First-principles data

4H-SiC (space group P63mc), Cu on Si's site, 4H polytype, hexagonal (h) Si site, charge -2, 1 unpaired electron, no free-carrier scattering, averaged over directions
functional: r2SCAN + T-matrix and Boltzmann transport
remark: this method missed its lab check on dopants that give free carriers; the defect's scattering is probably a little low; leaves out scattering by the defect's spin or reorientation; rough, as its electronic state depends on the k-points; sensitive to a small gap between the defect's levels
threshold defect concentration (lowering the lattice thermal conductivity at 300 K by 10%): 1.7e+18 cm⁻³
threshold defect concentration (lowering the lattice thermal conductivity at 300 K by 50%): 4e+19 cm⁻³

rutile (TiO<sub>2</sub>), V<sub>O</sub>, net magnetization 1 μB (q = +1), 2 μB (q = 0)
functional: HISS
remark: depends on the cell's size; the host also self-traps holes; such values missed their lab check
emission width at 0 K (hole capture at charge 0): 0.64 eV

Si (space group Fd-3m), Nb substituting for Si at the interstitial-type Frank partial, Burgers vector 1/3⟨111⟩, line along ⟨110⟩, fault plane (111), core structure: 5/7 ring, with every atom fourfold, one defect per 15.4 Å of line
functional: r2SCAN
distance from Nb to its nearest atom (at the core, charge 0): 2.44 Å
Löwdin charge of Nb (at the core, charge 0): 0.48 e
Hirshfeld moment of Nb (at the core, charge 0): 0.69 μB
distance of its best site from the core's centre (charge 0): 2.6 Å
excess Voronoi volume of its best site in the clean core (charge 0): 4.7 %

amorphous HfO<sub>2</sub> surface with 6.7 OH groups per nm², band of the antisymmetric Hf-O stretch of O bonded to two Hf (one mode per cell) at the reacting site after the step O-HfCl3* + H2O → O-HfCl2(OH)* + HCl (earlier: HfCl4 binds at O-H and loses Cl as HCl), simulation cell of 1.2 nm²
functional: rev-vdW-DF2
remark: one small patch, and a learned potential made the glass; the product may have lower forms
mean length of the stretching bonds: 1.915 Å

Ta2AlC (space group P63/mmc), Mg migration by the vacancy mechanism, on Al's site, paired with a vacancy of Al
functional: r2SCAN
remark: this method missed its lab check
activation energy of diffusion at a fixed vacancy concentration: 0.94 eV

encounter complex for gas-phase conversion of RuF5 and SiCl4 into RuClF4 and SiCl3F by ligand exchange, quartet
functional: ωB97X-D3(BJ)
Si-F distance (bond that the reaction forms): 3.11 Å
Si-F Mayer bond order (bond that the reaction forms): 0.02

layered hexagonal AlN co-doped with 4.17 cat% Sr and 4.17 cat% Ge, held flat, fully relaxed Al<sub>44</sub>Sr<sub>2</sub>Ge<sub>2</sub>N<sub>48</sub> supercell, one special quasi-random structure
functional: r2SCAN
remark: not checked against measurements
energy relative to the wurtzite phase: 291.0 meV per formula unit

amorphous In-Ga-Zn-O (In:Ga:Zn = 3:1:1), O atom (bonded to 2 In and 2 Zn; 2.33 Å from the defect) at an O vacancy (charge +2; the missing O was bonded to 2 In and 2 Zn; nearest metals In at 2.0 Å, In at 2.2 Å, Zn at 2.6 Å, Zn at 2.9 Å and Zn at 3.1 Å)
functional: LAK on r2SCAN geometries
remark: such values missed their lab check; a learned potential made the glass; includes a lasting rearrangement of the glass
quadrupole coupling C_Q of ¹⁷O: -2.87 MHz